## CoZnSi (space group P21/m, #11)
HISS results
average DOS within approximately ±0.2 eV of the Fermi level: 0.280 states/eV per atom